compound  space group  system  functional  remark  E_vac − E_VBM [eV]  lab value
(0 0 1)-oriented Pr2Mn3Sb4S12 surface  P-1, no. 2  top layer Mn, then S (out of SbS) and SbS, from the bulk band edges  r2SCAN meta-GGA  4f levels left out  4.55  -
(0 0 1)-oriented C6H3B3F9K3 surface  P-1, no. 2  top layer F, then F and B, from the bulk band edges  HSE06 hybrid DFT  -  7.33  -
(11-20)-oriented SrAlSiH surface  P3m1, no. 156  top layer SrAlSiH, then SrAlSiH, from the bulk band edges  HSE06 hybrid DFT  -  4.28  -
In2SeS2  I41md  (110) surface, ending in In over half a plane of S and Se, from the bulk band edges  HSE06 hybrid DFT  -  6.40  -
RuGa3  P42/mnm  (001) surface, ending in half a plane of Ga over Ga, from the bulk band edges  HSE06 hybrid DFT  -  4.47  -
(1 1 1)-oriented Ba2RuO2Se2 surface  C2/m, no. 12  top layer O, then Se, from the bulk band edges  r2SCAN meta-GGA  -  4.13  -
hilgenstockite (tetracalcium phosphate)  -  (1 0 0) facet, top layer Ca, then CaO, 2 O and O, from the bulk band edges  HSE06 hybrid DFT  -  5.79  -
(10-14)-oriented MgCdSeS surface  R3m, no. 160  top layer Cd, then Se, from the bulk band edges  HSE06 hybrid DFT  -  5.83  -
(1 0 0)-oriented LiGaSi2O6 clinopyroxene surface  C2/c, no. 15  top layer O, then O and Si, from the bulk band edges  HSE06 hybrid DFT  -  10.14  -
NbS2Cl2  C2/m  (010) surface, ending in 2 Cl over Nb, from the bulk band edges  HSE06 hybrid DFT  -  6.90  -
(1 0 -4)-oriented calcium pentafluoroaluminate surface  P21/c, no. 14  top layer 2 F, then CaAlF, from the bulk band edges  r2SCAN meta-GGA  -  8.76  -
(0 1 -2)-oriented Pd(AsF6)2 surface  P-1, no. 2  top layer a half-occupied layer of F, then a half-occupied layer of F, a half-occupied layer of PdAs2, a half-occupied layer of F, a half-occupied layer of F and 2 F, from the bulk band edges  r2SCAN+rVV10  -  9.85  -
(1 1 0)-oriented strontium manganite surface  Pm-3m, no. 221  top layer a half-occupied layer of O, then SrMnO, from the bulk band edges  r2SCAN+U  -  6.52  -
(1 0 1)-oriented α-BaZn2As2 surface  Pnma, no. 62  top layer As, then Zn, from the bulk band edges  HSE06 hybrid DFT  -  4.30  -
(0 0 1)-oriented BiTiNbO6 surface  P1, no. 1  top layer a half-occupied layer of Bi, then O and O, from the bulk band edges  r2SCAN meta-GGA  -  5.83  -
(1 0 1)-oriented GaAl2N3 surface  Cm, no. 8  top layer Ga2AlN3, then Al3N3, from the bulk band edges  r2SCAN meta-GGA  -  6.15  -
(0 1 1)-oriented iron(III) tantalate surface  P2/c, no. 13  top layer O, then Fe, from the bulk band edges  r2SCAN+U  -  6.84  -
(1 0 3)-oriented Sc2SeS2 surface  Immm, no. 71  top layer S, then Sc2Se, from the bulk band edges  r2SCAN meta-GGA  -  5.82  -
(1 1 0)-oriented Mg2RuH6 surface  Fm-3m, no. 225  top layer a half-occupied layer of H, then Mg2RuH2, from the bulk band edges  r2SCAN meta-GGA  -  6.41  -
Mg3ZnO4  Pm-3m  (310) surface, ending in half a plane of Mg2O2 over MgZnO2, from the bulk band edges  HSE06 hybrid DFT  -  5.32  -
KBrO4  Pnma  (001) surface, ending in O over O and K, from the bulk band edges  HSE06 hybrid DFT  -  9.22  -
(0 1 0)-oriented BaRh2(P2O7)2 surface  P-1, no. 2  top layer a half-occupied layer of Ba, then O, from the bulk band edges  HSE06 hybrid DFT  -  6.38  -
(1 0 0)-oriented BaLaCuS3 surface  Pnma, no. 62  top layer Ba, then S, LaS, Cu and S, from the bulk band edges  r2SCAN meta-GGA  -  2.44  -
(0001)-oriented 4H-germanium surface  -  top layer Ge, then Ge, pattern: 1 of 2 that end so, from the bulk band edges  HSE06 hybrid DFT  -  4.75  Ge (Fd-3m): ionisation energy 4.8 eV (vacuum-cleaved surface)
(1 0 1)-oriented SrCuSF surface  P4/nmm, no. 129  top layer S, then CuF, from the bulk band edges  r2SCAN meta-GGA  -  4.29  -
(10-10)-oriented TlMnAs3S6 surface  P31c, no. 159  top layer a half-occupied layer of S, then S, As, Tl, As, S, 2 S, As, S, 2 Mn, S, As, 2 S, S, As, Tl, As, S, 2 S and S, from the bulk band edges  r2SCAN meta-GGA  -  5.38  -
TlPrMo2O8  P4/nnc  (112) surface, ending in O over O and O, from the bulk band edges  r2SCAN meta-GGA  4f levels left out  7.16  -
(1 0 0)-oriented Ba4TiAs4 surface  P-43n, no. 218  top layer 4 Ba (out of Ba4As2), then 2 Ba, 2 As, 4 As and 3 Ti, from the bulk band edges  r2SCAN+rVV10  -  2.70  -
(0 1 0)-oriented NaNd2IrO6 surface  P21/c, no. 14  top layer O, then O, from the bulk band edges  r2SCAN meta-GGA  4f levels left out  4.68  -
(1 0 3)-oriented BiInS3 surface  Pnma, no. 62  top layer S, then 3 S, from the bulk band edges  HSE06 hybrid DFT  -  6.89  -
(0 1 0)-oriented molybdenum trioxide surface  Cmcm, no. 63  top layer 2 O, then Mo, from the bulk band edges  r2SCAN meta-GGA  -  8.29  MoO3 (Pnma): ionisation energy 9.5 eV
(1 0 1)-oriented MgBeSi2P4 surface  I-4, no. 82  top layer a half-occupied layer of Mg, then P and Si, from the bulk band edges  HSE06 hybrid DFT  -  5.79  -